With r2SCAN meta-GGA, we obtain for the (1 1 0) WRe7 surface [Fm-3m, #225] a specific surface energy of 3.28 J/m^2.